| Crystal | Case | Method | sum of Hf atomic spin populations [electrons] | sum of O atomic spin populations [electrons] | sum of W atomic spin populations [electrons] |
|---|---|---|---|---|---|
| monoclinic HfO2 | W_i, charge state +1, total spin 1/2, approximate point group C1 | PBEsol on HSE06 geometries | 0.10 | 0.27 | 0.63 |